DFT results

[RPBE on r2SCAN+rVV10 geometries] one Cs atom on substrate-free monolayer 1H-WSe2 with a W-centred vacancy complex that includes all six Se neighbours, three from each face (remark: the same calculation in r2SCAN+rVV10 missed its lab check; the empty opening is metastable): binding energy (at its deepest site, against the free atom, positive if bound) = 2.89 eV, energy relative to the free atom (at the transition state for passing through) = -1.42 eV, energy relative to an adatom on the pristine sheet (at its deepest site) = -2.27 eV, energy relative to an adatom on the pristine sheet (at the transition state for passing through) = -0.79 eV
[PBEsol on rescaled r2SCAN geometries] hexagonal Ru (space group P6_3/mmc, No. 194), substitutional Cu-S pair (both on Ru sites), 96-site supercell, pair separation 2.86 Å, lattice-site separation 2.71 Å, 3 common host neighbors (remark: the same calculation in r2SCAN missed its lab check on indium's pairs in Cu and Ag): binding energy (positive if they attract) = 0.302 eV
[RPBE on rescaled r2SCAN geometries] cubic Rh (space group Fm-3m, No. 225), Ti_Rh-O_i pair, supercell of 108 sites, pair distance 4.18 Å, 1 shared host neighbour, O with 4 neighbouring Rh (remark: not checked against measurements; the interaction reaches far, so further shells and periodic images may matter): binding energy (positive if they attract) = 0.086 eV
[r2SCAN meta-GGA] orthorhombic NiSi (space group Pnma, No. 62), F-O pair (F off-centre on a vacant Si site and O off-centre on a vacant Ni site), MnP type structure, 96-site supercell, 2.45 Å apart, on lattice sites 2.31 Å apart, sharing no host neighbours, F beside 3 Ni, O beside 2 Si (remark: not checked against measurements; may include binding to the vacancies beside the guests; the interaction reaches far, so further shells and periodic images may matter): binding energy (positive if they attract) = 0.702 eV
[RPBE on rescaled r2SCAN geometries] cubic Cu (space group Fm-3m, No. 225), Ni_Cu-N_i pair, supercell with 108 lattice sites (remark: not checked against measurements): binding energy (of the most stable configuration found, positive if they attract) = 0.329 eV
[PBEsol on rescaled r2SCAN geometries] cubic Mo (space group Im-3m, No. 229), Si_Mo-N_i pair, supercell with 108 lattice sites (remark: not checked against measurements; the interaction reaches far, so further shells and periodic images may matter): binding energy (of the most stable configuration found, positive if they attract) = 0.653 eV
[rev-vdW-DF2 on r2SCAN+rVV10 geometries] one F atom on suspended graphene containing a double vacancy with its 4 rim C atoms replaced by O (remark: barely checked against measurements): binding energy (at its deepest site, against the free atom, positive if bound) = 3.32 eV, energy relative to ½ F2 (at its deepest site) = -2.15 eV, energy relative to an adatom on the pristine sheet (at its deepest site) = -1.43 eV
[r2SCAN+rVV10] Ga adatom on a free-standing 1H-WS2 monolayer with a nearest-neighbour S divacancy in the top layer (remark: this method missed its lab check): binding energy (at its deepest site, against the free atom, positive if bound) = 2.33 eV, energy relative to the free atom (at the transition state for passing through) = 1.55 eV, energy relative to bulk Ga (at its deepest site) = 0.70 eV, energy relative to bulk Ga (at the transition state for passing through) = 4.58 eV, energy relative to an adatom on the pristine sheet (at its deepest site) = -1.36 eV, energy relative to an adatom on the pristine sheet (at the transition state for passing through) = 2.51 eV
[rev-vdW-DF2 on r2SCAN+rVV10 geometries] one N atom on free-standing monolayer h-BN with a four-atom hole (one N and its three neighbours) whose 6 rim atoms are replaced by O (remark: barely checked against measurements; a lower state that displaces an atom of the sheet isn't counted): binding energy (at its deepest site, against the free atom, positive if bound) = 0.11 eV, energy relative to ½ N2 (at its deepest site) = 5.01 eV, energy relative to an adatom on the pristine sheet (at its deepest site) = 0.41 eV
[PBEsol on rescaled r2SCAN geometries] cubic Al (space group Fm-3m, No. 225), Mn–Mn solute pair (both atoms on Al lattice sites), supercell size 108 sites, actual separation 4.87 Å, lattice-site separation 4.88 Å, 2 shared neighboring host atoms, ↑↓ spin configuration (remark: the same calculation in r2SCAN missed its lab check on indium's pairs in Cu and Ag; may not be converged with the k-mesh): binding energy (positive if they attract) = 0.073 eV
[HSE06+rVV10 on r2SCAN+rVV10 geometries] one Sr atom on free-standing monolayer 1H-MoS2 with O in place of one S of the upper face (remark: the same calculation in r2SCAN+rVV10 missed its lab check; may not be converged): binding energy (at its deepest site, against the free atom, positive if bound) = 2.65 eV, energy relative to the free atom (at the transition state for passing through) = 4.91 eV, energy relative to an adatom on the pristine sheet (at its deepest site) = -1.07 eV, energy relative to an adatom on the pristine sheet (at the transition state for passing through) = 6.49 eV
[HSE06-D3(BJ) on r2SCAN+rVV10 geometries] one P atom on free-standing monolayer 1H-MoS2 with a double S vacancy spanning both faces at minimum separation (remark: barely checked against measurements): binding energy (at its deepest site, against the free atom, positive if bound) = 5.23 eV, energy relative to an adatom on the pristine sheet (at its deepest site) = -4.35 eV